Simulation summary

At the r2SCAN ΔSCF on r2SCAN+rVV10 geometries level, a surface Ta atom (bonded to 5 N, and to Cl and Mo of the adsorbate; 0.4 Å below the adsorbate-free surface's top heavy atom) beside intact adsorbed MoOCl4 on bare cubic TaN(100), distorted (coverage 0.65 per nm²) (remark: its lab check passed, but had no case like this; the thin slab distorts; the surface is metastable, as it has a lower form; partly dissociated, with a bond stretched by over 18%; the slab is probably too thin, so it may be 0.4 eV off; its calibration, in a metal, may not carry over; at best metastable, as a reacted form is lower) shows a Ta 4f7/2 core-level binding energy relative to E_F (calibrated against one experimental peak) of 24.16 eV.
At the r2SCAN level, a Zn atom (bonded to 4 O; 3.84 Å from the defect) at interstitial H (charge -1; as H on metal; nearest metals Zn at 1.7 Å, Zn at 1.7 Å, Zn at 2.6 Å, Ga at 2.7 Å and Zn at 2.7 Å) in Ga-Zn-O in the amorphous phase (Ga:Zn at. ratio 1:2) (remark: not checked against measurements; a learned potential made the glass; usually not the lowest form at this charge; without the cell's charged background, about 0.2 eV higher per unit of positive charge; with the core hole its sign may differ) shows an initial-state zinc 1s core-electron binding energy minus its mean value in the film without defects of -0.14 eV and a Zn 1s binding energy shift without final-state effects, relative to the same atom in the absence of the defect of -0.01 eV.
According to optB88-vdW on rev-vdW-DF2 geometries, an ordered monolayer of the amine C12H27N (R-NH2 → RNH2*, R = dodecyl) on unfunctionalized TiC(100) (remark: not checked against measurements; a small difference, which magnifies errors) has a reaction energy ΔE_r per molecule inserted into the monolayer (from 3.57 to 4.29 molecules/nm², negative if downhill) of -1.8 eV and a reaction energy ΔE_r per molecule inserted into the monolayer (from 4.29 to 5.36 molecules/nm², negative if downhill) of -2.0 eV.
According to PBEsol on r2SCAN geometries, vacancy-mediated migration of iridium in Ti (P6₃/mmc, hexagonal) (on the Ti sublattice, in a pair with one Ti vacancy) (remark: the same calculation in r2SCAN missed its lab check on differences between solutes; a lower path may be missing) has an intrinsic diffusion activation energy (equilibrium vacancies) of 2.85 eV and a Q at fixed vacancy concentration of 0.64 eV.